Simulation summary

Within r2SCAN, sigma-9 (114)[1-10] symmetric tilt grain boundary in bcc Mo containing Zn (solute coverage of one atom per 0.84 nm²) (remark: not checked against measurements) is found to have a surface segregation energy from a substitutional site in bulk Mo, solute at its most stable site on either fracture surface (negative if bound) of -1.82 eV.